{"formula": "wurtzite AlN with Er on 33.3% of the cation sites", "case": "stress-free, one quasi-random Al32Er16N48 cell", "xc": "r²SCAN+rVV10", "effective coordination number of Al": 3.9, "mean bond length of Al [Å]": 1.920, "effective coordination number of Er": 4.0, "mean bond length of Er [Å]": 2.207, "effective coordination number of N": 3.5, "mean bond length of N [Å]": 1.965}
{"formula": "beta1-NiZn", "sg": "No. 123", "case": "single-crystalline, (100) top surface, I ∥ [010], specularity parameter p = 0 at all surfaces", "xc": "r²SCAN + a Boltzmann size-effect model", "remark": "not checked against measurements; its bulk resistivity comes from a calculation that missed its lab check", "thin-film resistivity at 295 K (5 nm thick) [μΩ cm]": 23.4, "thin-film resistivity at 295 K (10 nm thick) [μΩ cm]": 14.5, "thin-film resistivity at 295 K (20 nm thick) [μΩ cm]": 9.66}
{"formula": "reaction [GeF(OH)3(H2O)](aq) ⇌ [GeF(OH)4]⁻(aq) + H⁺(aq)", "xc": "PBE0-D3(BJ)/SMD//B3LYP-D4 with no outer waters and a literature proton hydration energy", "remark": "the same calculation in ωB97M-V/SMD missed its lab check; the method's mean absolute error on like measurements is 4.1 log units", "pKa at 25 °C": 5.4}
{"formula": "gas-phase ion-pair formation e⁻ + NHEt → NEt⁺ (rearranged) + H⁻ + e⁻", "case": "parent molecule: ethylaminyl radical", "xc": "CCSD(T)//ωB97X-D3(BJ)", "remark": "not checked against measurements", "thermochemical threshold energy at 0 K [eV]": 9.86}
{"formula": "interstitial H near the interface of pseudomorphic Si on Si0.75Ge0.25(001)", "case": "8.2 Å into the Si0.75Ge0.25 from interface 1, 2 Si neighbours at charge +1, 1 Si at charge -1", "xc": "TASK", "remark": "one site in one model; the same calculation in HSE06 missed its lab check", "effective correlation energy U (charge 0) [eV]": -0.35}
{"formula": "titanium disilicide", "sg": "No. 70", "case": "Pt_Si center, Δμi ≤ 0 and vacancy E_f ≥ 0 as the only bounds on the rich limits, no limits from other compounds", "xc": "optB86b-vdW on r²SCAN geometries", "remark": "not checked against measurements", "solution energy (Ti-rich, Pt from bulk Pt) [eV]": -0.14, "solution energy (Si-rich, Pt from bulk Pt) [eV]": 0.68}
{"formula": "clean Si(001)-(2×1) terraces separated by rebonded SB steps", "case": "reaction Si3H8(g) → SiH(SiH3)2* + H* (dissociative adsorption) at the two atoms of the upper terrace's last dimer (bare Si and bare Si), A = 4.73 nm² per surface cell", "xc": "transition-state theory on rev-vdW-DF2//r²SCAN+rVV10", "remark": "r2SCAN+rVV10 missed its lab check on barriers; the steps were kept buckled, though a level form with spins is lower in some methods", "log10 of the rate of crossing the barrier in s⁻¹ (from the gas at 1 Torr, per free site, 400 °C)": 2.6, "log10 of the rate of crossing the barrier in s⁻¹ (from the gas at 1 Torr, per free site, 600 °C)": 2.2, "log10 of the rate of crossing the barrier in s⁻¹ (from the gas at 1 Torr, per free site, 800 °C)": 2.0, "log10 of the rate of crossing the barrier in s⁻¹ (from the gas at 1 Torr, per free site, 1000 °C)": 1.9, "log10 of the rate constant of crossing the barrier in s⁻¹ (from the adsorbed state, 400 °C)": 8.9, "log10 of the rate constant of crossing the barrier in s⁻¹ (from the adsorbed state, 600 °C)": 9.8}
{"formula": "formation of the SO⁺/H⁻ ion pair in electron collisions with free S(O)H molecules", "xc": "r²SCAN-D4//ωB97X-D3(BJ)", "remark": "not checked against measurements", "thermochemical threshold energy at 0 K [eV]": 12.31}
{"formula": "silanol-terminated SiO2 (α-cristobalite, (101) face) with 4.9 single ≡Si–OH sites per nm²", "case": "N atom (in C7H11NZr; bonded to 2 C and Zr; accepting an H bond from O) of the adsorbed product of the step O-Zr(C5H5)(NMe2)2* + H → O-Zr(C5H5)(NMe2)* + HNMe2 (earlier: ZrCp(NMe2)3 binds at O-H and loses NMe2 as HNMe2), adsorption density 0.61 nm⁻²", "xc": "r²SCAN+rVV10", "remark": "the product may have lower forms", "bond length N-C [Å]": 1.46, "bond length N-Zr [Å]": 2.17, "hydrogen-bond length from H to its acceptor (accepted from O) [Å]": 1.60, "height above the adsorbate-free surface's top heavy atom [Å]": 1.6}
{"formula": "gas-phase dissociation HfCp(NH2)3 → Hf(NH2)3 + Cp", "xc": "B2GP-PLYP-D3(BJ)//ωB97X-D3(BJ)", "remark": "not checked against measurements", "bond dissociation energy at 0 K [eV]": 4.50}
{"formula": "the gas-phase dissociative ionization e⁻ + MnCl(CO)2 → MnCl(CO)⁺ + CO + 2 e⁻", "xc": "r²SCAN-D4//ωB97X-D3(BJ)", "remark": "not checked against measurements", "thermochemical threshold energy at 0 K [eV]": 8.34}
{"formula": "zinc-blende GeSi", "case": "Ni_i center", "xc": "DD-RSH-CAM", "remark": "a lower state may be missing; this method missed its lab check", "highest stable charge [e]": 1, "lowest stable charge [e]": 0.00}
{"formula": "gas-phase dissociative ionization e⁻ + Si(OH)3(OEt) → Si(OH)3⁺ + OEt + 2 e⁻", "xc": "r²SCAN-D4//ωB97X-D3(BJ)", "remark": "not checked against measurements; a structure keeps a stray imaginary mode", "thermochemical threshold energy at 0 K [eV]": 11.78}
{"formula": "a free-standing (001) film of 12 cation layers cut from polar orthorhombic (Pca21) Hf0.5Zr0.5O2", "case": "polar axis c, Hf and Zr in alternate planes, bare, faces named by its polarization as cut", "xc": "r²SCAN+rVV10", "remark": "not checked against measurements; the film left that phase as it relaxed, and what it became depends on the search", "mean cation Bader charge in cation layer 7 (counted from the polarization's positive face) [e]": 2.66, "mean cation Bader charge in cation layer 8 (counted from the polarization's positive face) [e]": 2.66, "mean cation Bader charge in cation layer 9 (counted from the polarization's positive face) [e]": 2.66, "mean cation Bader charge in cation layer 10 (counted from the polarization's positive face) [e]": 2.66, "mean cation Bader charge in cation layer 11 (counted from the polarization's positive face) [e]": 2.66, "mean cation Bader charge in cation layer 12 (counted from the polarization's positive face) [e]": 2.59}
{"formula": "gaseous In(NH3)⁻", "case": "triplet, in loosely held pieces, anion of: ammineindium", "xc": "ωB97X-D3(BJ)", "In-N distance [Å]": 3.346}
{"formula": "Pd5InP", "sg": "No. 123", "case": "structure optimized with r2SCAN", "xc": "PBEsol + Boltzmann transport with a constant mean free path", "remark": "not checked against measurements", "transverse orbital magnetoresistance Δρ/ρ (averaged over three axes, with field times mean free path at 100 T nm) [%]": 1.0, "transverse orbital magnetoresistance Δρ/ρ (averaged over three axes, with field times mean free path at 1000 T nm) [%]": 41, "longitudinal orbital magnetoresistance Δρ/ρ (averaged over three axes, with field times mean free path at 100 T nm) [%]": 0.22, "longitudinal orbital magnetoresistance Δρ/ρ (averaged over three axes, with field times mean free path at 1000 T nm) [%]": 9.4}